First-principles data

## P63/mmc Zr3Al3C5(0001) on F-43m BAs(111)B
r²SCAN+rVV10 results
minimum distance across the interface d_min: 1.37 Å
interface dipole: -2.31 eV

## Co2Rh2Be3Si (space group P-4m2), (113) surface, no spin
r2SCAN meta-GGA results
work function: 4.66 eV